First-principles data

HSE06 run on near-interfacial V_O defect containing 2 added H atoms, a-HfO2 on a-InGaZnO4, a-InGaZnO4 side of interface 1, d = 0.8 Å (remark: one site in one model; the passivant doesn't stay bonded at the defect) finished: total spin magnetisation in charge state +4 = 0.00 Bohr magnetons
HSE06 run on oxygen vacancy near the GeO2/Ge(001) interface, interface 2, depth 2.5 Å into a-GeO2, 2 germanium neighbors (remark: one site in one model) finished: total spin magnetisation in charge state +2 = 0.00 Bohr magnetons, shortest Ge–Ge internuclear distance across the vacancy with defect charge q = +2 = 4.77 Å
HSE06 run on N dangling bond (backed by three Ga) with added F near the interface of Al2O3 on GaN(0001), 1.3 Å deep in GaN, interface 2, N-face (000-1) GaN/Al2O3 (remark: one site in one model; the passivant doesn't stay bonded at the defect; the defect moves or rebonds away from this site) finished: total spin magnetisation in charge state -1 = 1 Bohr magnetons, closest-neighbor bond length of the F atom, to Al, charge state -1 = 1.917 Å, net atomic charge on the F atom from IAO population analysis, charge state -1 = -0.51 e, largest atomic Hirshfeld spin population, on N, charge state -1 = 0.76 Bohr magnetons
HSE06 run on Si dangling bond (backed by three C) with added SH near the interface of SiO2 on the polar faces of 4H-SiC, interface 1 (SiO2 on the silicon face, (0001), of 4H-SiC), 0.8 Å into the 4H-SiC (remark: one site in one model; the passivant also bonds to other atoms) finished: total spin magnetisation in charge state +2 = 0.00 Bohr magnetons